- chalcopyrite ZnGeSb2: r²SCAN+rVV10 average net Bader charge per Zn atom 0.30 e, average net Bader charge per Ge atom -0.01 e, average net Bader charge per Sb atom -0.15 e
- Mo3Zn3C (Fd-3m, cubic): r2SCAN average net Bader charge per Mo atom 0.70 e, average net Bader charge per Zn atom -0.18 e, average net Bader charge per C atom -1.57 e
- Ca10Si6F (I-42m): r2SCAN average net Bader charge per Ca atom 1.34 e, average net Bader charge per Si atom -2.09 e, average net Bader charge per F atom -0.91 e
- BaPd2Sn3 (C2/m, monoclinic): r2SCAN average net Bader charge per Ba atom 1.27 e, average net Bader charge per Pd atom -0.78 e, average net Bader charge per Sn atom 0.10 e
- Pt2InBi (P-6m2): r2SCAN average net Bader charge per Pt atom -0.81 e, average net Bader charge per In atom 0.88 e, average net Bader charge per Bi atom 0.73 e
- MgRu2Al2 (P4/mbm, tetragonal): r2SCAN average net Bader charge per Mg atom 1.59 e, average net Bader charge per Ru atom -2.47 e, average net Bader charge per Al atom 1.67 e
- Rb2Ag2HgCl6 (R-3m): r²SCAN+rVV10 average net Bader charge per Rb atom 0.90 e, average net Bader charge per Ag atom 0.52 e, average net Bader charge per Hg atom 0.95 e, average net Bader charge per Cl atom -0.63 e
- Nb5Al3B (P63/mcm, hexagonal): r2SCAN average net Bader charge per Nb atom 0.52 e, average net Bader charge per Al atom -0.38 e, average net Bader charge per B atom -1.44 e